## slab model of the orthorhombic Pca21 HfO2 (001) surface (free-standing, 6 cation layers), Ti-doped in the outermost cation plane of the positive polar face, 1 Hf replaced per 1×2 cell of 52 Å², 2 OH⁻ per cell added to that face and 2 H⁺ to the negative face, polar axis c
PBEsol on r2SCAN+rVV10 geometries results
remark: not checked against measurements
dissolution energy of rutile TiO2 with displaced host cations forming monoclinic HfO2: -0.734 eV per Ti

## vacuum-separated Hf0.5Zr0.5O2 (101) slab containing 6 cation planes and constructed from the tetragonal structure (space group P42/nmc), indexed on a 3.6 × 3.6 × 5.2 Å cell, Hf and Zr in alternate planes, bare, doped with 1 Ti for Hf per 45 Å² cell, dopants in the middle layers
PBEsol on r2SCAN+rVV10 geometries results
remark: not checked against measurements
dissolution energy of rutile TiO2 with displaced host cations forming monoclinic HfO2: 0.134 eV per Ti
size of the change in the vacuum-level discontinuity caused by doping: 0.02 eV

## vacuum-separated ZrO2 (101) slab containing 6 cation planes and constructed from the tetragonal structure (space group P42/nmc), indexed on a 3.6 × 3.6 × 5.2 Å cell, bare, doped with 1 Ti for Zr per 45 Å² cell, dopants in the outermost cation layer
PBEsol on r2SCAN+rVV10 geometries results
remark: not checked against measurements
dissolution energy of rutile TiO2 with displaced host cations forming monoclinic ZrO2: 0.190 eV per Ti
ΔE_vac(doped) − ΔE_vac(undoped) with ΔE_vac taken as dopant-side face minus far face: -0.10 eV